Simulation summary

Calculations on Cu2S (space group P43212) with r²SCAN+rVV10 yield a calculated VBM–CBM gap of 0.91 eV. Experiment gives Cu2S (P21/c) a band gap of 1.2 eV (p-type).